Computed values

Within PBEsol, a (110) thin film of Al3Zr2 (about 9 Å thick ({210} on the underlying cubic axes), with Sn for the outermost Al) is found to have a vacuum work function of 3.8 eV.

A (11-20)-oriented surface of Al2AgAu2Ca (space group #164) (8.9 Å film) was studied in r²SCAN, where its vacuum work function equals 4.2 eV.